Computed values

ZrTa3H4 [P2/m, monoclinic] / r2SCAN / total magnetic moment per atom: 0.00 μB per atom
LuGaTe2 [Fd-3m] / a learned potential, quasi-harmonic to first order, on a structure that the potential relaxed and DFT didn't / average linear thermal expansion coefficient at room temperature (machine-learning potential): 17.3 ×10⁻⁶ K⁻¹ / linear thermal expansivity α averaged over 300–1000 K with a machine-learned force field: 17.6 ×10⁻⁶ K⁻¹ / MLIP-predicted mode-averaged Gruneisen parameter at room temperature: 1.51 / constant-volume temperature derivative of pressure at room temperature from a machine-learned force field: 2.06 MPa/K / α_a(300 K) from a machine-learned interatomic potential: 17.3 ×10⁻⁶ K⁻¹ / coefficient of thermal expansion in the b direction at room temperature calculated with a machine learning interatomic potential: 17.3 ×10⁻⁶ K⁻¹
ReAuP4 [C2/m], temperature: 300 / Boltzmann equation in PET-MAD, on a structure that the potential relaxed and DFT didn't / proportion of lattice thermal conductivity due to interband phonon tunnelling at room temperature (Boltzmann transport, machine-learned interatomic potential): 1 % / fractional four-phonon scattering rate Γ_4/Γ_tot of heat-carrying phonons at room temperature from the Boltzmann transport equation (BTE) using an ML interatomic potential: 11 % / thermal-conductivity-weighted median phonon mean free path at room temperature from the BTE with a machine-learning interatomic potential: 31.0 nm
Zn3SbBr3 [Pm, monoclinic] / r2SCAN / electronic dielectric permittivity ε_el (r2SCAN meta-GGA): 4.95
Rb2Br3ClF2 [P4mm, tetragonal] / r2SCAN / calculated bandgap energy: 2.23 eV
ordered InSe0.5S0.5 [R3m, rhombohedral] / optB86b-vdW / ρ_calc: 5.03 g/cc / decomposition energy ΔE_d (compound minus competing phases): 15 meV per atom
AuCu3-type LaBi3 / r²SCAN+rVV10 / E_f: -0.64 eV/atom
rock-salt ScS [Fm-3m, cubic] / r2SCAN / electrical resistivity of a square nanowire 8 nm wide at room temperature (r2SCAN): 39.4 μΩ cm
Sc2Zr2Pt3Cu [Pn-3m, cubic] / r2SCAN / mean atomic volume: 18.0 Å^3/atom
PdH [P4_2/mmc, tetragonal] / r2SCAN / E_f: -0.11 eV/atom
stannite Cu2CdSnS4 [I-42m, tetragonal] / r2SCAN / total magnetic moment per atom: 0.00 μB per atom
GeICl [Pmmn] / rev-vdW-DF2 / E_f: -0.59 eV/atom
GaSeI [P3m1, trigonal] / r²SCAN+D4 / ρ_calc: 5.03 g/cc / decomposition energy ΔE_d (compound minus competing phases): 48 meV per atom [lab value: GaSeI (phase not stated): density = 4.23 g/cm³]
VO(OH) [Pc, monoclinic] / r²SCAN+D4 / ρ_calc: 4.25 g/cc / decomposition energy ΔE_d (compound minus competing phases): 17 meV per atom [lab value: VO(OH) (montroseite, Pnma): density = 4 g/cm³]
BaNbTe3 [P6_3/mmc, hexagonal] / vdW-DF3-opt2 / E_f: -0.88 eV/atom
KNa(N3)2 [Cmme] / r²SCAN, of the electrons alone, at long wavelengths / optical index n: 1.607 / refractive index anisotropy (Δn): 0.255
GaAsCl [P-3m1, trigonal] / r²SCAN+rVV10 / decomposition energy ΔE_d (compound minus competing phases): 55 meV per atom
Hg2MoO4·H2O [P2_1, monoclinic] / r2SCAN / total magnetic moment per atom: 0.00 μB per atom
CuZnGaTe3 [C222_1, orthorhombic] / HSE06 / E_f: -0.49 eV/atom
HgICl [Cm, monoclinic] / rev-vdW-DF2 / calculated direct gap E_g^dir: 1.90 eV
LiAuNb2O6 [R3, rhombohedral] / at 0 K, r²SCAN+rVV10 / maximum r_ij^S: 24.23 pm/V / maximum clamped electro-optic figure of merit n³r: 357.6 pm/V / clamped (n³r/ε)_max with ε along the field: 11.55 pm/V
Ag5GaO2 [P-3m1, trigonal] / isotropic Eliashberg theory in PBEsol / superconducting transition temperature from isotropic Eliashberg theory: 0.0 K
Li3NbPd2 [P4/mmm] / r2SCAN / solar absorptance α_s (flat surface): 31 % / −ε_1/ε_2 at 633 nm: 0.89 / optical reflectivity at a wavelength of 633 nm: 65 % / luminous transmittance in daylight (10 nm film): 37 % / reflectance contrast between polarisations at 633 nm: 8 points / ω_p,mid/ω_p,max (principal values): 1
CaAl4 [I4/mmm, tetragonal] / isotropic Eliashberg theory in PBEsol / superconducting transition temperature from isotropic Eliashberg theory: 0.5 K
Ta2O3Cl4 [C2/m, monoclinic] / r²SCAN+D4 / E_f: -2.35 eV/atom
YNiPO [P4/nmm, tetragonal] / PBEsol / electron-phonon resistivity at room temperature along the direction of highest conductivity: 19.35 μΩ cm / maximum-to-minimum directional resistivity ratio: 71.95 / ρ(300 K) for 8 nm × 8 nm wire: 27.4 μΩ cm
Cu3Ge4Te2I7 [P3m1, trigonal] / derived from a calculation of effective masses (r²SCAN on HSE06+D3's structure, without spin-orbit coupling) / mean intralayer effective mass of holes with the r²SCAN functional: 0.59 m_e
Na3(SeO4)F [P-43m, cubic] / r2SCAN / calculated bandgap energy: 4.90 eV
Th2Ni2SnBi [P-4m2] / r2SCAN / mean atomic volume: 24.0 Å^3/atom
Sr2OsN3 [Imm2, orthorhombic] / rev-vdW-DF2 / total magnetic moment per atom: 0.00 μB per atom
Sr2Mn2SbAsF2 [P4mm] / r²SCAN, averaged at 300 K / average hole effective mass: 0.49 m_e
ZrNiCuSn [F-43m, cubic] / PBE / mean atomic volume: 16.2 Å^3/atom